Within DFT-LDA, the (110) surface plane of MnCrNb2 (space group No. 225) (8.6 Å film) (remark: doubtful: it includes the strain energy of another functional's geometry) is found to have a surface energy of 3.18 J/m2.
Within r2SCAN meta-GGA, Ag2KFrTe2 (space group No. 164) is found to have a lattice constant a of 4.826 Å and a lattice constant c of 10.53 Å.
Se_O (next to 2 Ge and 1 Ti) in TiGeO4 (space group No. 26) (1 in 16) was studied in r2SCAN50, where its computed widest gap near the Fermi level equals 6.740 eV and its computed gap between filled and empty levels equals 6.740 eV.
A 2D slab of SnSSe (space group No. 15) (2 layers) was studied in HISS, where its electron affinity equals 5.08 eV.
Within r2SCAN meta-GGA, Ta substituting for Mo in W3Mo (space group C2/m) (1 in 8) is found to have a substitution energy of -0.52 eV.
Nb5S2 (space group No. 139) was studied in r2SCAN+rVV10, where its volume equals 17.1 Å³/atom.
Pd_i⁰ in In5PdY3 (space group No. 157) (27-atom cell, from the pure elements) was studied in HSE06 hybrid DFT (remark: doubtful: it includes the strain energy of another functional's geometry), where its formation energy equals 0.20 eV.
Within GGA-PBEsol, RhNi2Cr (space group No. 123) is found to have a density of states within about 0.4 eV of the Fermi level of 1.218 states/eV per atom, a spin polarisation near the Fermi level of 52.53 % and a largest spin moment on one atom of 1.800 μB.